DFT results

Compound; Space group; System; Method; Remark; Result; measured
BaPbRu2O6; P42/mcm; -; PBEsol; -; "density of states within about 0.4 eV of the Fermi energy 0.602 states/eV per atom; spin polarization ratio near the Fermi energy -9.71 %; highest spin magnetic moment among all atomic sites 1.025 Bohr magnetons; relative energy E_rel (reference: I-42m ordering) 3.780 meV/atom"; -
TaNbC2; P-6; on the lattice of TaNbN2; r2SCAN; -; density of states within about 0.4 eV of the Fermi energy 0.522 states/eV per atom; -
WMo2N3; P-6m2; -; PBE; -; density of states within about 0.4 eV of the Fermi energy 0.454 states/eV per atom; -
Ag3Cu9Sn4; Pm; +4.5% uniaxial strain along [001], other dimensions held; RPBE; doubtful; "density of states within about 0.4 eV of the Fermi energy 0.287 states/eV per atom; elastic strain energy 10.99 meV/atom"; -
ReMoWO9; P3m1; -; LDA; -; density of states within about 0.4 eV of the Fermi energy 0.130 states/eV per atom; -
Hf4Ti2C3N3; Pm; +2.25% shear strain between [001] and [010]; PBE; -; "density of states within about 0.4 eV of the Fermi energy 0.271 states/eV per atom; elastic strain energy 3.308 meV/atom; shear stress 4.092 GPa"; -
ZrSc5N6; C2/m; -; PBEsol; -; density of states within about 0.4 eV of the Fermi energy 0.126 states/eV per atom; -
Ga3B3N5As; P3m1; -; LDA; doubtful; density of states within about 0.4 eV of the Fermi energy 0.113 states/eV per atom; -
ZrOs2; P63/mmc; -; PBEsol; -; density of states within about 0.4 eV of the Fermi energy 0.902 states/eV per atom; -
W2Re2SSe7; Pm; +3.6% uniaxial strain along [100]; rVV10; -; "density of states within about 0.4 eV of the Fermi energy 0.391 states/eV per atom; elastic strain energy 9.332 meV/atom; uniaxial stress (tension positive) 3.942 GPa"; -
pyrite-type FeTe2; Pa-3; -; PBE; doubtful; density of states within about 0.4 eV of the Fermi energy 0.321 states/eV per atom; -
Hf6C5N; P-3m1; -; r2SCAN; -; density of states within about 0.4 eV of the Fermi energy 0.131 states/eV per atom; -
Ga6N5P; P3m1; -; r2SCAN; -; density of states within about 0.4 eV of the Fermi energy 0.035 states/eV per atom; -
Cu2Sb-type Mn2Sb; -; -1.6% biaxial strain in the (001) plane; LDA; -; "density of states within about 0.4 eV of the Fermi energy 0.928 states/eV per atom; highest spin magnetic moment among all atomic sites 2.937 Bohr magnetons"; unstrained Mn2Sb (Cu2Sb type, P4/nmm): ordered moment = 2.13 μB (for Mn, Mn I site)
Ga3Al3N4As2; Pmm2; +2% uniaxial strain along [010], other dimensions held; LDA; -; density of states within about 0.4 eV of the Fermi energy 0.115 states/eV per atom; -
TiHf2NbO8; P2; -1.5% uniaxial strain along [010]; r2SCAN; doubtful: the average over energy may be far from the value at the Fermi level itself, and can even change the other way; "density of states within about 0.4 eV of the Fermi energy 0.238 states/eV per atom; spin polarization ratio near the Fermi energy 80.69 %"; -
Mo3TaS6Se2; P3m1; -1.5% biaxial strain in the (0001) plane; GFN1-xTB (tight binding); doubtful: it relaxed to a cell whose proportions differ from the given one's by over 8%; "density of states within about 0.4 eV of the Fermi energy 0.227 states/eV per atom; elastic strain energy 4.661 meV/atom; average in-plane stress (σ_xx + σ_yy)/2 (tensile > 0) -2.866 GPa"; -
Fe3Pt2; P4/mmm; spins ferromagnetic; PBEsol; -; "density of states within about 0.4 eV of the Fermi energy 0.851 states/eV per atom; spin polarization ratio near the Fermi energy -27.61 %; Voigt–Reuss–Hill shear modulus 93.07 GPa; aggregate Young's modulus Y (VRH) 244.1 GPa; elastic constant C11 366.4 GPa; elastic constant C12 95.33 GPa"; -
Mo3O; P-31c; -; revTPSS; -; density of states within about 0.4 eV of the Fermi energy 0.788 states/eV per atom; -
Mo2AgTe4; Fd-3m; -; revTPSS; -; "density of states within about 0.4 eV of the Fermi energy 0.515 states/eV per atom; spin polarization ratio near the Fermi energy 35.45 %; highest spin magnetic moment among all atomic sites 2.218 Bohr magnetons"; -
LuBa2Cu3O6; P4/mmm; +2.4% uniaxial strain along [001], other dimensions held; r2SCAN; doubtful; density of states within about 0.4 eV of the Fermi energy 0.234 states/eV per atom; -
NbMo3S8; Imm2; -0.5% biaxial strain in the (001) plane; PBE+D3(BJ); doubtful; density of states within about 0.4 eV of the Fermi energy 0.240 states/eV per atom; -
W3SnSe5Te3; Pm; -; PBE+D3(BJ); -; density of states within about 0.4 eV of the Fermi energy 0.286 states/eV per atom; -
Ni9Al3C; P4/mmm; +1.2% biaxial strain in the (001) plane; PBE; doubtful: the average over energy may be far from the value at the Fermi level itself, and can even change the other way; density of states within about 0.4 eV of the Fermi energy 0.644 states/eV per atom; -